Simulation summary

HSE06@PBE run on In2GaAlN4 (Cm), +1% uniaxial strain along [100] finished: computed band gap = 1.72 eV
DFT-PBE run on HgSiBi₂ (P3m1), at 3 GPa finished: volume = 33.5 Å³/atom
PBE+D3 run on Al6N5P (P-6m2) finished: mean electron effective mass = 0.23 m_e
DFT-r2SCAN run on Sc4InAlN6 (C2/m), +2% uniaxial strain along [001], other dimensions held finished: energy relative to the unstrained cell = 5.904 meV/atom, uniaxial stress, positive in tension = 8.368 GPa
SevenNet-0 (machine-learned potential) run on MgZnO₂ (Cm), +2.4% uniaxial strain along [010] finished: volume = 12.4 Å³/atom
DFT-PBEsol run on Ce₂GdO₃ (P3̄m1) finished: net magnetic moment = 1.11 μB/atom
DFT-PBE run on zinc-blende aluminum arsenide, +2.4% uniaxial strain along [001], other dimensions held finished: static dielectric constant = 11.9; vs experiment: unstrained AlAs (zincblende, F-43m): static permittivity 10.1 (300 K)
SevenNet-l3i5 (machine-learned potential) run on CSi₃O₈ (Fmm2) (remark: without LO-TO splitting) finished: highest zone-center phonon frequency = 1305 cm-1